Calculated properties

## CsZnInTe3 (space group No. 15), temperature: 300
Boltzmann equation in r2SCAN+rVV10 results
r2SCAN BTE lattice thermal conductivity at 300 K, averaged over x, y and z: 0.36 W/m·K
300 K lattice thermal conductivity (LTC) in the lowest-κ direction from r2SCAN Boltzmann transport calculations: 0.26 W/m·K
lattice thermal conductivity anisotropy ratio κ_max/κ_min at 300 K (BTE, r2SCAN): 1.63
mean relative phonon linewidth at 300 K (dispersion-corrected r2SCAN): 6.7 %
proportion of κ_lat due to interband phonon tunnelling at 300 K (r2SCAN with vdW interactions): 45 %

## Ta4GeSi7 (space group P3212)
DFT (r2SCAN) results
E_form: -0.42 eV/atom

## Nd2PdPtO5 (space group P42/m)
DFT (r2SCAN) results
lattice thermal conductivity along the a axis at 300 K from the Boltzmann transport equation with r2SCAN: 5.37 W/m·K
phonon thermal conductivity along b at 300 K from r²SCAN Boltzmann transport calculations: 5.37 W/m·K
lattice thermal conductivity κL in the c direction at 300 K from the phonon BTE with the r2SCAN functional: 8.26 W/m·K
mean free path above which phonons carry half of the heat at 300 K (Boltzmann transport, r²SCAN): 59.8 nm
isotope-pure κph at T = 300 K, averaged over directions (BTE, r2SCAN): 6.50 W/m·K
4ph scattering rate Γ_4ph normalised by the total rate for heat-carrying modes at 300 K (BTE with r2SCAN force constants): 3.9 %

## LaBi (space group Fm-3m), temperature: 300, grain: 50
Boltzmann equation in PET-MAD, on a structure that the potential relaxed and DFT didn't results
average lattice thermal conductivity at 300 K for a grain size of 50 nm (BTE, machine-learning potential): 4.25 W/m·K

## TlNpO4 (space group No. 14)
DFT (r2SCAN) results
D_calc: 8.27 g/cc
energy above the convex hull of competing phases: 36 meV/atom
E_coh: 5.22 eV/atom

## TlCdO2 (space group No. 123)
DFT (r2SCAN) results
lowest plasma energy ħω_p over all polarisations: 4.14 eV
ratio of the second-largest to the largest principal plasma energy: 0.84
solar absorptivity of a planar surface: 54 %
visible light transmittance of a film 10 nm thick: 91 %
−ε′/ε″ (633 nm): 0.00
optical reflectance for 633 nm light: 19 %

## Ti3C2H (space group No. 164)
DFT (r2SCAN) results
atomic volume: 10.1 Å3/atom

## Na3Cu9Hf4Ti2O18 (space group C2221), no spin
hybrid DFT (HSE06) results
D_calc: 6.15 g/cc

## Mg2Al7O (space group No. 166)
DFT (r2SCAN) results
compression modulus: 88 GPa

## montroydite (HgO) (space group Pnma)
hybrid DFT (HSE06) results
computed smallest direct gap: 2.92 eV

## Re9C (space group P-6m2)
DFT (r2SCAN) results
net magnetic moment μ: 0.00 μ_B/atom

## Ba4Bi3CdO12 (space group No. 167)
DFT (r2SCAN) results
atomic volume: 15.9 Å3/atom

## Re6RuOs (space group No. 187), wavelength: 633, thickness: 10
DFT (r2SCAN) results
lowest plasma energy ħω_p over all polarisations: 5.88 eV
ratio of the second-largest to the largest principal plasma energy: 0.76
optical reflectance for 633 nm light: 53 %
−ε′/ε″ (633 nm): 0.00
CIELAB lightness: 78
a* value: 1

## CdAlBiTe (space group No. 160)
r2SCAN+rVV10 results
shear modulus of elasticity: 19 GPa
Young's modulus (Y): 51 GPa

## Ca2Pr3As4Br (space group No. 166)
r2SCAN+rVV10 results
shear modulus of elasticity: 35 GPa
Young's modulus (Y): 87 GPa

## Ag3Sn2Si3P6 (space group No. 217), temperature: 300
r2SCAN+rVV10 results
4ph scattering rate Γ_4ph normalised by the total rate for heat-carrying modes at 300 K (BTE with r2SCAN force constants): 15.6 %
mean free path above which phonons carry half of the heat at 300 K (Boltzmann transport, r²SCAN): 15.4 nm